{"formula": "InGaZnO4", "sg": "P2/m", "case": "S at the O position (SO), ordered-cation model, O site with local environment In×3, Zn×1, mean 2.12 Å, N↑ − N↓ equivalent to 0 μB at q = +4 and 1 μB at q = +3", "xc": "r2SCAN", "remark": "it has rearranged away from the named sites; one charge is never the lowest (negative U); an unsure charge correction; from an extrapolated curve; such values missed their lab check", "reorganisation energy λ for q = +4, starting at the q = +3 equilibrium geometry [eV]": 2.24, "reorganisation energy λ for q = +3, starting at the q = +4 equilibrium geometry [eV]": 1.74}
{"formula": "α-quartz SiO2", "sg": "P3221", "case": "As at the Si position next to F at the O position (AsSi–FO), charge -1, spin 1/2, about C1 symmetry, nucleus: O with 1 Si at 1.58 Å and 1 As at 2.04 Å, 2.04 Å from the atom with the most spin", "xc": "HSE06", "remark": "this charge is never the stable one; the sign means little, as η is near 1", "eQV_zz/h at the ¹⁷O nucleus [MHz]": 2.88, "asymmetry parameter η": 0.95}
{"formula": "SiI2 adsorbed on Ni/Si-terminated NiSi(010) (axes b < a < c)", "xc": "RPBE//rev-vdW-DF2", "remark": "the same calculation in rev-vdW-DF2 missed its lab check", "chemisorption or physisorption energy (negative if bound) [eV]": -2.07, "ΔEf (vs. HI(g), SiH4(g), H2(g)) [eV]": -2.10}
{"formula": "non-crystalline TiO2 with 4.1 surface OH groups per square nanometer", "case": "reaction [C4H9O3P]H* + MoCl5 → [C4H9O3P]MoCl4* + HCl at a full inhibitor layer of butylphosphonic acid (bound by BuPO3H2 + OH* → PC4H10O3* + H2O; 3.4 per nm²), less one molecule per cell,, 1.46 nm² periodic slab model", "xc": "rev-vdW-DF2//r2SCAN+rVV10", "remark": "not checked against measurements; one patch of a glass that a learned potential made; the reference layer relaxed to a lower form", "reaction energy from the separated reactants to the separated products [eV]": -0.25}
{"formula": "gas-phase dissociative ionization e⁻ + SiCpMe → SiMe⁺ + Cp + 2 e⁻", "xc": "CCSD(T)//ωB97X-D3(BJ)", "remark": "not checked against measurements", "0 K thermochemical threshold energy [eV]": 10.03}
{"formula": "one Sb atom on free-standing pristine hexagonal bilayer SiO2", "xc": "rev-vdW-DF2 on r2SCAN+rVV10 geometries", "remark": "the same calculation in r2SCAN+rVV10 missed its lab check; the top is a crossing of two electronic states", "penetration transition-state energy vs. free atom [eV]": 2.44}
{"formula": "HCl-mediated Si–O bond scission in the SiO2 model cluster SiF3-OSiH3 in water", "case": "associative route in 1 M pre-associated etchant with 3 extra explicit solvent waters", "xc": "DLPNO-CCSD(T)/CBS//B3LYP-D4 plus ωB97M-V/SMD solvation", "remark": "this method missed its lab check", "Int3 adduct free energy vs. free reactants (25 °C) [kJ mol⁻¹]": 55.4, "Gibbs energy ΔG of the fourth TS (silicon–oxygen bond cleavage and hydrogen transfer) relative to the separate reactants at 25 °C [kJ mol⁻¹]": 84.6, "Gibbs free energy of the product complex relative to the separated reactants at 25 °C [kJ mol⁻¹]": 59.6}
{"formula": "h-BN", "case": "Ru at an interstitial site (Ru_i)", "xc": "DD-RSH-CAM", "remark": "a lower state may be missing; this method missed its lab check", "maximum stable charge state, q_max [e]": 2, "lowest stable net charge [e]": -2}